First-principles data

Crystal; Space group; Case; Method; ⟨ε_⊥⟩ [%]
MgMoN2; P6_3/mmc; +1% [0001] uniaxial strain; DFT-r2SCAN; -0.113
InGaAlN3; P3m1; -1% uniaxial strain along [0001]; DFT-r2SCAN; 0.216
Hf2TaSe4Te2; P3m1; +0.5% [1-100] uniaxial strain; r2SCAN+D3(BJ); -0.102
V2TiSiC4; P3m1; +2.25% [0001] uniaxial strain; DFT-r2SCAN; -0.624
CuNb2S5O; P1; +4.5% [010] uniaxial strain; DFT-r2SCAN; -1.249
ZnAlSbTe; R3m; +2% uniaxial strain along [1-100]; DFT-r2SCAN; -0.493
CaCdAsH; P63mc; +0.5% uniaxial strain along [11-20]; DFT-r2SCAN; -0.136
YHBrI; P63mc; +2% uniaxial strain along [0001]; HSE06+D3; -0.055